Calculated properties

Q: What does DD-PBE0 on HSE06 geometries give for an Y(Al) center in w-aluminum nitride (charge +1, spin 1/2, about Cs symmetry, nucleus: Al with 4 N at 1.86 to 1.90 Å, 5.27 Å from the atom with the most spin, mean of 2 alike)?
A: The quadrupole coupling eQVzz/h of ²⁷Al is 2.39 MHz and the net spin on the atom (in its Voronoi cell) is 0.000 electrons.